{"formula": "OH/H-terminated GaAs(110) (one OH on each top-layer Ga, one H on each top-layer As)", "case": "C atom (in C2H5Zn; bonded to 2 H, C and Zn) of the adsorbed product of the step O-H* + ZnEt2 → O-ZnEt* + C2H6, coverage 0.74 × 10¹⁴ cm⁻²", "xc": "r2SCAN ΔSCF on r2SCAN+rVV10 geometries", "remark": "its lab check passed, but had no case like this; the surface is metastable, as it has a lower form; the product may have lower forms", "C 1s BE (vs. E_vac of the adsorbate-free surface, one-point calibration to experiment) [eV]": 288.26}